First-principles data

Q: What does r2SCAN+U give for NiBa₂F₆ (space group I4/mmm, #139)?
A: The ΔH_f is -3.58 eV atom⁻¹.

Task: estimate the r2SCAN+D4 result for C₆N₃Cl₁₅ (space group R3m, #160).
Answer: total magnetic moment per atom 0.00 μ_B/atom

Task: estimate the r2SCAN+rVV10 result for MgEuPBr (space group P6₃mc, #186) (remark: the magnetic order is undecided).
Answer: maximum local magnetic moment 6.83 μB, saturation magnetisation μ_0M_s 0.75 T and ferromagnetic stabilization energy relative to the lowest competing magnetic order 0.0 meV per magnetic atom

Task: estimate the PBEsol+DMFT at 600 K with a fixed double counting, paramagnetic result for V₄Cu₃CaO₁₂ (space group Im3̄, #204) (double counting: fixed, kelvin: 600).
Answer: band gap of the paramagnetic state from DMFT 0.0 eV, m*/m_DFT from DMFT 1.8, Sommerfeld constant per formula unit calculated within DMFT 34.7 mJ/(mol K²), largest dynamically screened local magnetic moment along a single axis in the paramagnetic phase (DMFT) 0.4 μB and max. local √⟨m_z²⟩ (DMFT) 1.61 μB